rev-vdW-DF2 run on CH3CNCH3 on Ru(10-11) finished: net Bader charge on the adsorbate = -0.48 e, work function change on adsorption (one adsorbate per 0.93 nm²) = -0.83 eV, highest harmonic wavenumber of the adsorbate = 3035 cm-1